{"formula": "4H-SiC", "case": "(Cl_C–Sc_Si) defect complex, 4H polytype, charge +2, on the C site with 4 Si at 1.89 Å and the Si site with 4 C at 1.88 to 1.89 Å, atom: Sc with 4 C at 2.06 to 2.33 Å, 1 Cl at 2.49 Å and 3 Si at 2.66 to 2.67 Å, part of the defect", "xc": "PBEsol ΔSCF on r2SCAN geometries", "remark": "such values missed their lab check, which had only other elements", "ΔE_B(Sc 2p) relative to Sc_Si (q = -1) [eV]": 0.99}